Simulation summary

We ran B3LYP-D4/C-PCM on the third transition state in the aqueous cleavage of the Mo-O bond of MoO2(OH)-OMoO2OH (a cluster model of MoO3) by HF2⁻ (4 further explicit waters, etchant at 1 mol/L, a path on which the metal first binds the new group; at this point: H transfer) and found that its Mo-O distance (bond to the leaving group) is 2.241 Å and its magnitude of the imaginary frequency is 699 cm-1.

We ran ωB97X-D3(BJ) on the reactant complex of the gas-phase ligand exchange MoO2(acac)2 + Zn(C2H5)2 → MoO2(C2H5)(acac) + Zn(C2H5)(acac) (singlet; acac: acetylacetonate) and found that its Mo-O distance (bond that the reaction breaks) is 1.99 Å, its Mo-O Mayer bond order (bond that the reaction breaks) is 0.94, its Zn-C distance (bond that the reaction breaks) is 1.97 Å, its Zn-C Mayer bond order (bond that the reaction breaks) is 0.97, its Mo-C distance (bond that the reaction forms) is 4.19 Å and its Mo-C Mayer bond order (bond that the reaction forms) is 0.00.